Calculated properties

Q: What does optB86b-vdW give for a bilayer of BiTeI (Te-Bi-I from the bottom) on BiTeI (I-Bi-Te from the bottom) sliding from AcB CaB to AcB AbC stacking (stacking listed bottom to top, anions in uppercase) (remark: not checked against measurements; sensitive to the choice of valence shells)?
A: The energy of a shear domain wall (Frenkel-Kontorova model) is 0.587 eV/nm, the energy of a tensile domain wall (Frenkel-Kontorova model) is 0.982 eV/nm and the width of a tensile domain wall (Frenkel-Kontorova model) is 3.88 nm.